Calculated properties

When the vacancy-Zn pair (Va_Al–Zn_Al) in 2H-AlN (global-minimum configuration found for each charge state) is calculated with hybrid DFT (HSE06) (remark: the pair may not be bound; not checked against measurements), the defect relaxation volume in charge state -2 at E_F = E_VBM is 8.9 Å^3, the relaxation volume of the defect with charge -2, electron chemical potential at the CBM is -5.1 Å^3, the gradient of formation energy against tensile biaxial strain, (001) plane, charge -2, p-type limit (E_F at VBM) is -423 meV/%, the strain derivative of the defect formation energy for uniaxial stress along [100] (tensile strain positive), charge state -2, E_F at the VBM, minimum over defect orientations is -171 meV/% and the max ∂E_form/∂ε for [100] uniaxial stress, tension positive, maximum taken over orientations, charge state q = -2, ε_F = VBM is -140 meV/%. When Ga on Si's site next to interstitial H in alpha-quartz SiO2 (space group P3221) (in its lowest form at each charge) is calculated with hybrid DFT (HSE06) (remark: not checked against measurements), the relaxation volume in charge state 0 is 11.5 Å^3, the slope of the defect formation energy versus biaxial strain in the (001) plane (tensile positive) for charge state 0 is -53 meV/%, the strain derivative of the defect formation energy for uniaxial stress along [100] (tensile strain positive), charge state 0, minimum over defect orientations is -44 meV/% and the strain derivative of the defect formation energy for uniaxial stress along [100] (tensile strain positive), charge state 0, maximum over defect orientations is -6 meV/%.